CAM-B3LYP run on InGaAl6As6BiSb [Cm] (remark: doubtful: it includes the strain energy of another functional's geometry) finished: E_mix (ref. In2Al6As6BiSb and Ga2Al6As6BiSb, both Cm) = -2.126 meV per atom